Simulation summary

According to r2SCAN, K2SnSe3 (space group P-1) ((001) in-plane biaxial strain of -1.5%) has a calculated energy gap of 2.14 eV. At the PBEsol level, Ti2Zn2InGa (space group P-6m2) shows a lowest zone-centre optic mode frequency (negative when imaginary) of 16.40 1/cm. At the PBEsol level, β-sodium azide (initial structure: R-3m) shows a cell volume per atom of 14.6 Å³/atom. According to PBEsol, NbRuMo4 (space group Cmm2) has a cell volume per atom of 15.4 Å³/atom. According to SevenNet-0 (machine-learned potential), Cs3AgTe (space group P63/m) (-1.5% uniaxial strain along [0001], other dimensions held) has a lowest zone-centre optic mode frequency (negative when imaginary) of -26.00 1/cm. According to LDA, CsKBr2 (space group R-3m) has a m_e* of 0.34 m₀. According to HSE12s, BaAg3Si (space group R3m) has a calculated energy gap of 0.00 eV. At the evGW0@PBEsol level, GeBi4Te7 (space group P-3m1) (uniaxially strained by -1.6% along [11-20]) shows a calculated energy gap of 0.80 eV. In the lab, unstrained GeBi4Te7 (P-3m1) shows a band gap of 0.21 eV (electrical resistivity).